Calculated properties

We ran r2SCAN+rVV10 on Lu-doped polar orthorhombic Hf0.5Zr0.5O2 (Pca2₁) with Lu on 6.25% of cation sites and charge-compensating vacancies on 1.56% of O sites (-2% biaxially strained (001) film, disorder represented by a single Hf15Zr15Lu2O63 SQS, concerted polarization flip, polar and spacer layers exchanging roles) and found that its mean anion displacement relative to the cations is 0.563 Å and its effective charge of an anion over its travel is -2.04 e. When Li-doped polar orthorhombic Hf0.5Zr0.5O2 (Pca2₁) with Li on 6.25% of cation sites and charge-compensating vacancies on 4.69% of O sites (no applied stress, one quasirandom Hf15Zr15Li2O61 supercell, single-domain homogeneous reversal by way of the T phase (P4_2/nmc)) is calculated with r2SCAN+rVV10 (remark: the polar phase is strongly distorted), the mean anion displacement relative to the cations is 0.413 Å and the effective charge of an anion over its travel is -1.98 e.